Simulation summary

When the (131) face of TaFeB3 (space group Cmcm) is calculated with DFT-r2SCAN (remark: on (131), O next to Ta, H to B, Fe and Ta), the E_ads(dissociated H2O, adjacent fragments, r2SCAN) is -1.10 eV.